First-principles data

- BaAu5Zn [I-4m2]: r2SCAN+rVV10 density of electronic states g(E) within roughly 0.2 eV on either side of the Fermi level 0.350 states/eV per atom
- CoNi2Pd [P4/mmm], +1% biaxial strain in the (001) plane: WC density of electronic states g(E) within roughly 0.2 eV on either side of the Fermi level 1.109 states/eV per atom, mean carrier speed at the Fermi energy 3.092 10⁵ m/s, degree of spin polarisation around EF -67.50 %, maximum local spin moment 1.872 μ_B
- Cu7Ge [Fm-3m]: AM05 (remark: doubtful) density of electronic states g(E) within roughly 0.2 eV on either side of the Fermi level 0.291 states/eV per atom
- Au4Cu3In [I4/mmm]: v2-sregTM density of electronic states g(E) within roughly 0.2 eV on either side of the Fermi level 0.342 states/eV per atom